compound  space group  system  functional  remark  ΔEf [eV]
B3N2As  P3m1  neutral N vacancy (site 3 of 4), 48-atom cell, from the pure elements  DFT (r2SCAN)  -  5.71
MgMnSe2O8  I-4m2  neutral Mg-on-Se antisite (site 2 of 2), 36-atom cell, from the pure elements  DFT (PBEsol)  -  -2.90
TaMo3Se7Te  #8  neutral vacancy on the molybdenum sublattice (VMo) (next to 5 Se and 1 Te), 24-atom cell, from the pure elements  hybrid DFT (HSE06)  doubtful: it includes the strain energy of another functional's geometry  4.80
Pd9Ag2Sn  #123  neutral vacancy on the palladium sublattice (VPd) (site 3 of 4), 24-atom cell, from the pure elements  DFT (PBEsol)  -  1.41
Ti6PtIn  Pm-3  neutral O interstitial, 32-atom cell, from the pure elements  hybrid DFT (HSE06)  doubtful: it includes the strain energy of another functional's geometry  -4.10
CsKMg2Sb2  #99  neutral interstitial cesium (Cs_i), 24-atom cell, from the pure elements  LAK  doubtful: it includes the strain energy of another functional's geometry  2.55
Co2AlGe  #225  neutral antisite aluminum on the germanium sublattice (AlGe), 32-atom cell, from the pure elements  DFT (r2SCAN)  -  -1.18
NaRhSe2  R-3m  neutral Rh-on-Na antisite, 28-atom cell, from the pure elements  hybrid DFT (HSE06)  doubtful: it includes the strain energy of another functional's geometry  2.70
cubic barium difluoride  -  neutral interstitial barium (Ba_i), 24-atom cell, Ba-rich  PET-OMat-S+D3(BJ) (machine-learned potential)  -  3.32
ordered YGa0.75Al0.25  #25  neutral vacancy on the yttrium sublattice (VY) (next to 2 Al and 5 Ga), 32-atom cell, from the pure elements  r2SCAN+SOC  doubtful: it includes the strain energy of another functional's geometry  3.56
Hf2ZrN4  #63  neutral vacancy on the nitrogen sublattice (VN) (next to 3 Hf and 2 Zr), 42-atom cell, from the pure elements  r2SCAN+D3(BJ)  -  3.29
LiPtIn2  #225  neutral vacancy on the lithium sublattice (VLi), 32-atom cell, from the pure elements  DFT (PBEsol)  doubtful  0.47
La5PdCu2  #69  neutral vacancy on the palladium sublattice (VPd), 32-atom cell, from the pure elements  hybrid DFT (HSE06)  doubtful: it includes the strain energy of another functional's geometry  2.35
RhPd2Cu5  #139  neutral vacancy on the palladium sublattice (VPd), 32-atom cell, from the pure elements  r2SCAN+SOC  doubtful: it includes the strain energy of another functional's geometry  1.38
Pb2Sn2S3Se  #99  neutral antisite sulfur on the selenium sublattice (SSe), 32-atom cell, from the pure elements  DFT (LDA)  -  -0.19
K3CrH6  #225  neutral interstitial chromium (Cr_i), 40-atom cell, from the pure elements  r2SCAN+rVV10  doubtful: it includes the strain energy of another functional's geometry  3.35
In5GaP4Sb2  #156  neutral vacancy on the indium sublattice (VIn) (site 3 of 5), 36-atom cell, from the pure elements  MACE-MPA-0 (machine-learned potential)  -  0.80
In3Al3B2N8  #35  neutral vacancy on the nitrogen sublattice (VN) (site 4 of 4), 32-atom cell, from the pure elements  DFT (PBEsol)  -  1.66
RhGaSe3  -  neutral vacancy on the rhodium sublattice (VRh) in a sheet, 20-atom cell, from the pure elements  DFT (LDA)  doubtful: it includes the strain energy of another functional's geometry  2.25
Y6In2CO  #225  neutral vacancy on the yttrium sublattice (VY), 30-atom cell, from the pure elements  SevenNet-0 (machine-learned potential)  -  1.62
Hf3Ti2C2N3  #44  neutral vacancy on the titanium sublattice (VTi) (next to 4 C and 2 N), 50-atom cell, from the pure elements  DFT (PBEsol)  -  5.43
LaScAl2  #225  neutral vacancy on the lanthanum sublattice (VLa), 32-atom cell, from the pure elements  DFT (r2SCAN)  -  0.83
Hf2PdNi9  P4/mmm  neutral Pd vacancy, 48-atom cell, from the pure elements  SevenNet-l3i5 (machine-learned potential)  -  1.42
CsMnTe2  #2  neutral vacancy on the tellurium sublattice (VTe) (8-fold site), 32-atom cell, from the pure elements  PET-OMat-S (machine-learned potential)  -  1.13